r2SCAN+rVV10 predicts that C14H8I2N4 (P2_1/c) has a Bader partial charge averaged over C sites of 0.25 e, a Bader partial charge averaged over H sites of 0.11 e, a Bader partial charge averaged over N sites of -1.29 e and a Bader partial charge averaged over I sites of 0.41 e. r2SCAN+U+rVV10 predicts that Cu5MoCl12 (C2/m) has a Bader partial charge averaged over Cu sites of 0.94 e, a Bader partial charge averaged over Mo sites of 1.75 e and a Bader partial charge averaged over Cl sites of -0.54 e. r²SCAN predicts that Sc3Pd2PtGa3 (P-62m) has a Bader partial charge averaged over Sc sites of 1.61 e, a Bader partial charge averaged over Pd sites of -1.52 e, a Bader partial charge averaged over Pt sites of -1.56 e and a Bader partial charge averaged over Ga sites of -0.08 e. r2SCAN+U gives Li6CrCl8 (I4/mmm) a Bader partial charge averaged over Li sites of 0.92 e, a Bader partial charge averaged over Cr sites of 1.38 e and a Bader partial charge averaged over Cl sites of -0.86 e.